Within LAK on r2SCAN geometries, Te-doped AlSb (F-43m, 5.4×10²⁰ cm⁻³, 3.12% of Sb sites substituted) (periodically arranged neutral impurities, cell dimensions from r2SCAN+rVV10 for the undoped crystal, no spin-orbit interaction) (remark: not checked against measurements) is found to have a doping-induced valence band edge shift (aligned at the host cores) of -0.057 eV, a retained spectral weight at the valence band maximum (VBM) of 99 %, an atom-projected weight of Te at the valence band edge EV of 1.3 %, a conduction-band shift ΔEc relative to the undoped crystal, aligned at the host cores of -0.052 eV, a retained spectral weight at the conduction band minimum (CBM) of 94 % and a Te contribution to the conduction band minimum of 4.5 %.